Computed values

Ca3LaGa2 (Pmc21); r²SCAN; volume: 29.6 Å3/atom
K4Pa3NbO12 (Im-3m); r²SCAN; energy above hull (E_hull): 26 meV atom⁻¹; cohesive energy: 6.35 eV/atom; mass density: 6.05 g/cc; formation enthalpy with spin-orbit coupling: -3.211 eV/atom
MoRh2Ir (Ama2); r²SCAN; ε_1 at 633 nm: 9.2; imaginary dielectric function ε_2(633 nm): 53
BaCuO2(O2) (P-1); r2SCAN shifted to the HSE06 gap; calculated absorption threshold measured from the band-gap energy: 0.12 eV; threshold energy for direct absorption of 10 per micrometer: 2.80 eV; optical absorption coefficient for vertical transitions at a wavelength of 589 nm: 0.00 per μm; photovoltaic efficiency limit of a 0.5 μm film from direct optical transitions: 8.3 %